Calculated properties

Compound  Symmetry  Theory  Volume [Å^3/atom]
Pd₃In  #194  r2SCAN meta-GGA  16.0